First-principles data

- orthorhombic magnesium silicon nitride (Pna2_1), ε_biax = +1% in the (010) plane: GGA-PBEsol lowest optical phonon frequency at Γ (imaginary shown as negative) 208.1 1/cm, average high-frequency dielectric constant 4.437
- monoclinic MgVF5 (C2/c): r²SCAN net magnetic moment μ 0.29 μ_B/atom
- KCo2Al9 (P6/mmm): LAK theoretical Eg 0.00 eV
- tetragonal Ga3As2Sb (I-4m2): GGA-PBEsol ΔHf -0.22 eV/atom
- tetragonal HfMoO5 (I4mm), at 7.5 GPa: HSE06@PBE theoretical Eg 2.86 eV
- monoclinic ordered Ga0.5Sc0.5BN2 (Cm): r2SCAN+rVV10 theoretical Eg 2.43 eV
- titanium(III) fluoride (TiF3), atomically thin sheet: r²SCAN ionization potential 5.25 eV
- orthorhombic SrTiO2Se (Pmm2): DFT-LDA (remark: doubtful) volume 16.7 Å^3/atom
- Li2PbNAs (P4/mmm): RPBE near-Fermi-level density of states (DOS, window half-width ≈ 0.2 eV) 0.654 states/eV per atom, G_Hill 25.87 GPa, Hill Young's modulus EH 66.79 GPa, elastic tensor component C11 98.82 GPa, elastic tensor component C12 39.44 GPa, elastic tensor component C13 24.95 GPa
- Bi2Sb2SeTe5, sheet, +0.75% uniaxial strain along a shortest lattice vector: HSE06+D3(BJ) theoretical Eg 1.01 eV
- alpha-cristobalite silicon dioxide (P4_12_12), at 6 GPa: PBE+D3(BJ)-ATM lowest optical phonon frequency at Γ (imaginary shown as negative) 88.47 1/cm
- trigonal Ga3P2As (P3m1): GW (G0W0 from PBE) theoretical minimum direct energy gap 1.809 eV